According to EAM (force field), FePt5 [Cmmm] (remark: without LO-TO splitting) has an ω_max(Γ) of 200 1/cm. According to MACE-MPA-0 (machine-learned potential), V5Ni [P63/mmc] (remark: without LO-TO splitting) has an ω_max(Γ) of 261 1/cm. At the SevenNet-0 (machine-learned potential) level, Ga2Zr6SO [Fm-3m] (remark: without LO-TO splitting) shows an ω_max(Γ) of 583 1/cm. According to MACE-MPA-0 (machine-learned potential), YGaO3 [R3c] (remark: without LO-TO splitting) has an ω_max(Γ) of 642 1/cm. According to PET-OMat-S (machine-learned potential), TaCoGa2 [Cmcm] (remark: without LO-TO splitting) has an ω_max(Γ) of 283 1/cm. At the PET-OMat-S (machine-learned potential) level, CsNa2AsSe4 [I-42m] (remark: without LO-TO splitting) shows an ω_max(Γ) of 274 1/cm. At the PBEsol level, MgGa2Se2S2 [C2] (remark: without LO-TO splitting) shows an ω_max(Γ) of 352 1/cm. At the PBEsol level, PtNi2CuGa4 [P4mm] (remark: without LO-TO splitting) shows an ω_max(Γ) of 225 1/cm. At the MACE-MPA-0 (machine-learned potential) level, BaPb3O4 [Cmmm] (remark: without LO-TO splitting) shows an ω_max(Γ) of 364 1/cm. At the PET-OMat-S (machine-learned potential) level, Ta2Pt [I4/mcm] (remark: without LO-TO splitting) shows an ω_max(Γ) of 263 1/cm. At the MACE-MPA-0 (machine-learned potential) level, VFeGaC [P6_3mc] (remark: without LO-TO splitting) shows an ω_max(Γ) of 480 1/cm. At the PET-MAD-S 1.6 (machine-learned potential) level, TlAlPAs [I4_1md] (remark: without LO-TO splitting) shows an ω_max(Γ) of 339 1/cm. According to MACE-MPA-0 (machine-learned potential), Ba2Au3 [R-3m] (remark: without LO-TO splitting) has an ω_max(Γ) of 104 1/cm. At the MACE-MPA-0 (machine-learned potential) level, HfCrNb2C4 [C2/m] (remark: without LO-TO splitting) shows an ω_max(Γ) of 676 1/cm. At the PBEsol level, Y2MnZn4Ga3 [P-4m2] (remark: without LO-TO splitting) shows an ω_max(Γ) of 263 1/cm. At the PET-OMat-S (machine-learned potential) level, LaKSeTe [R3m] (remark: without LO-TO splitting) shows an ω_max(Γ) of 153 1/cm.